Calculated properties

When BBr3* dissociation to BBr2* + Br* at the (111) surface of molybdenum is calculated with harmonic transition-state theory on r2SCAN+rVV10//rev-vdW-DF2 (remark: the same calculation in rev-vdW-DF2 missed its lab check on barriers), the log10 of the backward rate constant in s⁻¹ (300 °C, per site at unit coverages) is 4.6.